{"compound": "fivefold-coordinated site on the α-AlF3 (01-12) surface", "system": "reaction Al(C2H5)3* → Al vacancy + Al(C2H5)3(g) at a top Al atom (originally bonded to 5 F), 1.92 nm² cell", "method": "rev-vdW-DF2//r2SCAN+rVV10", "remark": "not checked against measurements; a state may be metastable", "E_des(etch product) [eV]": 2.22}